Simulation summary

* Pb3SnSeTe3 [P4/mmm], (110) surface, 6.4 Å film: SevenNet-0 (machine-learned potential) surface energy 0.09 J/m2
* Li2NbO6Sb(11-20) [R-3, rhombohedral], 10.3 Å film: GGA-PBEsol surface energy 1.25 J/m2
* InGaP2 [P3m1], (11-20) surface, 6.1 Å film: PET-OMAD-S (machine-learned potential) surface energy 0.69 J/m2
* Cu [Fm-3m], (111) surface, 12.3 Å film: GGA-PBE surface energy 1.26 J/m2; vs lab value: Cu (fcc, Fm-3m): mean surface energy = 1.7 J/m²
* c-BN(1 1 0), 12.8 Å film: non-SCC DFTB+LJ (tight binding) surface energy 1.73 J/m2
* Ni2GeSi [Pmc21], (010) surface, 5.7 Å film: r2SCAN meta-GGA surface energy 2.13 J/m2
* PdTe2(10-10) [P-3m1, trigonal], 14.0 Å film: optB88-vdW (remark: doubtful: it includes the strain energy of another functional's geometry) surface energy 0.53 J/m2
* B2NP(11-20) [R3m, rhombohedral], 5.8 Å film: GGA-PBEsol surface energy 0.21 J/m2
* NNb(1 1 0) [I4_1md, tetragonal], 4.1 Å film: GGA-PBE surface energy 2.59 J/m2
* CoRh(10-10) [P6_3/mmc, hexagonal], 9.1 Å film: GGA-PBEsol surface energy 2.31 J/m2
* AgAu3Pd2(1 0 0) [C2/m, monoclinic], 6.9 Å film: SevenNet-0 (machine-learned potential) surface energy 0.97 J/m2
* HfP(0 0 1) [Fm-3m, cubic], 13.1 Å film: PET-OMAD-S (machine-learned potential) surface energy 0.80 J/m2